| Compound | Space group | System | Functional | Remark | Result |
|---|---|---|---|---|---|
| Y2Co3Ge | R-3m | - | HSE | - | calculated electronic band gap 0.00 eV |
| InGa2BAs4 | R3m, No. 160 | -2.4% (0001) biaxial strain | HISS | doubtful | calculated electronic band gap 0.53 eV |
| SrLaSbS | R3m, No. 160 | - | HISS+SOC | - | calculated smallest valence-to-conduction band gap at the same k-point 1.277 eV |
| InAl3AsSb3 | Cm, No. 8 | - | WC | - | electron effective mass 0.08 m_0 |